{"compound": "Cd2 Cu2 Ge1 Si1", "space_group": "#187", "method": "GGA-PBEsol", "remark": "doubtful", "lattice constant c [Å]": 6.879}
{"compound": "Al1 B1 F4", "space_group": "#121", "method": "HSE", "remark": "doubtful: two programs disagree under PBEsol", "lattice constant c [Å]": 6.965, "mean distance from the Al site to its 8 nearest neighbours [Å]": 2.823}
{"compound": "Cl6 In1 Sc1 Tl2", "space_group": "#146", "system": "-1.5% uniaxial strain along [1-100]", "method": "GGA-PBEsol", "lattice constant c [Å]": 18.65, "density [g/cm³]": 4.250, "mean distance to the nearest neighbour [Å]": 2.664, "shortest distance from Tl to its first shell of neighbours [Å]": 3.127, "longest distance from Tl to its first shell of neighbours [Å]": 3.236, "mean transverse strain [%]": 0.798}
{"compound": "Ba2 O3 Zn1", "space_group": "#71", "method": "HSE", "remark": "doubtful: two programs disagree under PBEsol", "lattice constant c [Å]": 13.24}
{"compound": "Sb1 Sc1 Se3", "space_group": "#11", "method": "GGA-PBEsol", "remark": "doubtful", "lattice constant c [Å]": 10.58}
{"compound": "scheelite-type lutetium vanadate", "space_group": "#88", "system": "+2.4% biaxial strain in the (110) plane", "measured": "unstrained LuVO4 (zircon type, I41/amd): density = 6.23 g/cm³", "method": "r²SCAN", "lattice constant c [Å]": 11.26, "density [g/cm³]": 6.907, "mean distance to the nearest neighbour [Å]": 1.819, "shortest distance from V to its first shell of neighbours [Å]": 1.718, "longest distance from V to its first shell of neighbours [Å]": 1.740, "strain normal to the (110) plane [%]": -2.053}
{"compound": "Cs1 Li1 O6 Ta2", "space_group": "#25", "method": "GGA-PBEsol", "remark": "doubtful", "lattice constant c [Å]": 4.139}
{"compound": "Al1 Ga2 P1 Sb2", "space_group": "#156", "system": "+2% biaxial strain in the (10-10) plane", "method": "r²SCAN", "lattice constant c [Å]": 10.51, "density [g/cm³]": 4.541, "mean distance to the nearest neighbour [Å]": 2.524, "shortest distance from Ga to its first shell of neighbours [Å]": 2.387, "longest distance from Ga to its first shell of neighbours [Å]": 2.699, "strain normal to the (10-10) plane [%]": -1.159}
{"compound": "Se2 Te1", "space_group": "#166", "system": "+1% uniaxial strain along [1-100]", "method": "HSE06+D3", "lattice constant c [Å]": 19.05, "density [g/cm³]": 5.587, "mean distance to the nearest neighbour [Å]": 2.791, "shortest distance from Te to its first shell of neighbours [Å]": 2.791, "longest distance from Te to its first shell of neighbours [Å]": 2.796, "mean transverse strain [%]": -0.266}
{"compound": "As1 Cl1 Te1", "space_group": "#186", "method": "rev-vdW-DF2", "remark": "doubtful", "lattice constant c [Å]": 12.22}
{"compound": "LaInO3 (lanthanum indium oxide)", "space_group": "#194", "system": "-3% uniaxial strain along [11-20]", "method": "r²SCAN", "lattice constant c [Å]": 12.47, "density [g/cm³]": 6.442, "mean distance to the nearest neighbour [Å]": 2.170, "shortest distance from La to its first shell of neighbours [Å]": 2.416, "longest distance from La to its first shell of neighbours [Å]": 2.441, "mean transverse strain [%]": 1.058}
{"compound": "Hf2GaC", "space_group": "R-3m", "system": "-0.75% uniaxial strain along [11-20]", "method": "r²SCAN", "lattice constant c [Å]": 20.81, "density [g/cm³]": 11.35, "mean distance to the nearest neighbour [Å]": 2.424, "shortest distance from Hf to its first shell of neighbours [Å]": 2.262, "longest distance from Hf to its first shell of neighbours [Å]": 2.272, "mean transverse strain [%]": 0.168}